First-principles data

Formula  Space group  System  Functional  Result
1T-vanadium(IV) selenide  -  biaxially strained by -1.6% in the (0001) plane  SCAN  net spin moment 0.36 μ_B/atom
CaScTaCu2  I-4m2  -  r²SCAN  heat of formation 0.25 eV per atom
Li2YAlO4  I-42m, No. 121  -  PBEsol  elastic stiffness coefficient c13 77.31 GPa; elastic stiffness coefficient c33 100.5 GPa; elastic stiffness coefficient c44 56.30 GPa; Poisson's ratio from the Hill-averaged bulk and shear moduli 0.307; longitudinal wave speed cL in a polycrystal 6.768 km s⁻¹; polycrystalline transverse sound velocity 3.568 km s⁻¹
Sr2PtTeO6  C2/m, No. 12  -  r²SCAN  electron band mass 2.29 m_0